DFT results

* slab model of the tetragonal HfO2 (001) surface (P42/nmc, free-standing, 6 cation layers), indices w.r.t. 3.6×3.6×5.2 Å cell, O swapped for 2 Cl on both sides, 1× per side per 25 Å²: HSE06 on r2SCAN+rVV10 geometries (remark: not checked against measurements; it may have no barrier to the lower form; only metastable) surface energy per unit area (mean of both faces, relative to the crystal and free HCl and H2O at 0 K) 1.36 J/m^2, energy measured from bulk monoclinic (P21/c) and reservoirs of free HCl and H2O at 0 K 514.3 meV per cation, unsigned vacuum potential jump ΔV_vac between opposite faces 0.00 eV
* a free-standing (112) film of 8 cation layers cut from tetragonal (P42/nmc) Hf0.5Zr0.5O2, indexed on a 3.6 × 3.6 × 5.2 Å cell, Hf and Zr in alternate planes, with 1 × (O replaced by 2 Cl) on each face per 37 Å² cell: LDA on r2SCAN+rVV10 geometries (remark: not checked against measurements; it may have no barrier to the lower form; only metastable) surface energy per unit area (mean of both faces, relative to the crystal and free HCl and H2O at 0 K) 0.65 J/m^2, energy measured from bulk monoclinic (P21/c) and reservoirs of free HCl and H2O at 0 K 271.5 meV per cation, unsigned vacuum potential jump ΔV_vac between opposite faces 0.10 eV